| Crystal | Symmetry | Theory | Electronic density of states at the Fermi level N(EF) [per eV per atom] |
|---|---|---|---|
| SrTa2H6 | Cc | DFT (r2SCAN) | 0.296 |
| Os2RuO6 | P42/mnm | DFT (r2SCAN) | 0.386 |
| ZnBaO | P4/nmm | DFT (r2SCAN) | 0.10 |
| AuSbTe3 | P21/m | r²SCAN+rVV10 | 0.56 |